First-principles data

[r2SCAN] Cd at the (10-12)[1-210] symmetric tilt grain boundary in hcp Ti, substituting for Ti 3.6 Å from the boundary plane, one solute atom per 0.81 nm² (remark: this method missed its lab check; the host has moments that may be an artifact): segregation energy from substitutional solution in bulk titanium (negative when the solute is bound) = -0.02 eV